Calculated properties

| compound | symmetry | theory | volume [Å³ per atom] |
|---|---|---|---|
| Ru3Pd3Al4Ga2 | C2/m, monoclinic | PET-OMAD-S (machine-learned potential) | 13.6 |